First-principles data

formula, space group, functional, remark, result
La2Cu3Au, #69, DFT-r2SCAN, "metallic, and in good metals electrons carry most of the heat", bulk over shear modulus 4.22; longitudinal sound speed 3.45 km/s; transverse sound speed 1.47 km/s; mean sound speed 1.66 km/s; Debye temperature 177 K; minimum lattice thermal conductivity 0.46 W/(m K)
SrCa2Mg2In2, #166, DFT-r2SCAN, -, elastic constant (C11) 75.2 GPa; elastic constant (C12) 16.6 GPa; elastic constant (C13) 12.3 GPa; elastic constant (C33) 40.7 GPa; elastic constant (C44) 23.0 GPa; elastic constant (C14) -3.0 GPa
ScMg2Ag2, #65, DFT-r2SCAN, -, mean Bader charge (Sc) 1.54 e; mean Bader charge (Mg) 1.00 e; mean Bader charge (Ag) -1.77 e
V3Pd4, #191, DFT-r2SCAN, -, wavelength (dip in reflectance) 480 nm; reflectance (dip in reflectance) 59 %
Ba2ZnGa3, Fmmm, DFT-r2SCAN, -, states at the Fermi level per eV per atom of its element (Ba 5d) 0.63; states at the Fermi level per eV per atom of its element (Zn 3d) 0.011; states at the Fermi level per eV per atom of its element (Ga 4s) 0.020; states at the Fermi level per eV per atom of its element (Ga 4p) 0.69
K2NaVBr6, #225, r2SCAN+U+rVV10 shifted to the HSE06 gap, -, direct absorption at 589 nm 0.00 per μm; efficiency of an ideal solar cell 0.5 μm thick by direct absorption 7.8 %
Cs4US5, #79, r2SCAN shifted to the HSE06 gap with spin–orbit coupling, -, refractive index at 589 nm (across c) 2.41; refractive index at 589 nm (along c) 2.15
Fe3Te3O9(TeO3), #14, r2SCAN+U, -, mean Bader basin volume (Fe) 8.7 Å³; mean Bader basin volume (Te) 16.7 Å³; mean Bader basin volume (O) 13.6 Å³
InAs3, #166, DFT-r2SCAN, -, mean Bader basin volume (In) 21.2 Å³; mean Bader basin volume (As) 24.2 Å³
Tl3Hg2Cl7, #139, r2SCAN+rVV10 shifted to the HSE06 gap, -, refractive index at 589 nm (across c) 2.17; refractive index at 589 nm (along c) 2.30
Ac2Ga2S, #166, r2SCAN+rVV10, -, mean Bader charge (Ac) 1.67 e; mean Bader charge (Ga) -0.89 e; mean Bader charge (S) -1.56 e
In2Ga3P3S3, #25, DFT-r2SCAN, -, formation energy -0.60 eV per atom
CaVB4, #191, DFT-r2SCAN, -, "electrons per atom (filled shells, V 3d) 3.8; band centre from the Fermi level (filled shells, V 3d) -2.95 eV; electrons per atom (filled shells, B 2p) 2.7; band centre from the Fermi level (filled shells, B 2p) -4.46 eV"
NiRhCu3, Cc, DFT-r2SCAN, -, field gradient Vzz (Ni) -3.08 ×10²¹ V/m²; field gradient's asymmetry (Ni) 0.42; quadrupole coupling size (Ni) 12.1 MHz; highest NQR line (Ni) 6.21 MHz; field gradient Vzz (Rh) -5.00 ×10²¹ V/m²; field gradient's asymmetry (Rh) 0.18
C22H22CoN8O6S2, P-1, r2SCAN+rVV10, -, mean Bader charge (Co) 1.41 e; mean Bader charge (C) 0.31 e; mean Bader charge (O) -1.41 e; mean Bader charge (N) -1.33 e; mean Bader charge (H) 0.19 e; mean Bader charge (S) 3.40 e
Li2MnI4, #121, r2SCAN+U+rVV10, -, largest spin moment within a sphere 4.51 μB
C20H16Cl2O4, #2, r2SCAN+rVV10 shifted to the HSE06 gap, -, refractive index at long wavelengths 1.82; electronic permittivity 3.31; refractive index at 589 nm 1.89; birefringence at long wavelengths 0.530; birefringence at 589 nm 0.651; Abbe number 12
SrSbSe2F, #129, r2SCAN+rVV10, -, interband ε2 (0.5 eV) 23; interband ε2 (0.75 eV) 25; interband ε2 (1 eV) 35; interband ε2 (1.25 eV) 42; interband ε2 (1.5 eV) 13; interband ε2 (2 eV) 10
Cs4KPu3Cl12, Im-3m, r2SCAN+U, -, magnetisation 0.27 T; spin polarisation at Fermi level 100 %
Na2LiIBr6, #1, DFT-HSE06, -, computed least direct gap 2.43 eV; computed band gap with spin-orbit coupling 2.26 eV; computed least direct gap with spin-orbit coupling 2.30 eV
ZnSb2H4F16, #2, r2SCAN+rVV10, -, distance to the next valence band 0.11 eV
TaVSe3, #12, DFT-HSE06, -, computed band gap 0.60 eV
TlCuSbBr6, #5, r2SCAN+U+rVV10, -, "band centre from the valence band top (filled shells, Sb 5s) -7.65 eV; electrons per atom (filled shells, Sb 5p) 2.1; electrons per atom (filled shells, Br 4p) 5.4; band centre from the valence band top (filled shells, Br 4p) -2.22 eV"
LiCm2RuO6, P21/c, DFT-r2SCAN, -, effective density of valence states at 300 K 1.6e+20 per cm³; distance to the next valence band of its spin 0.00 eV; distance to the valence top of the other spin 0.07 eV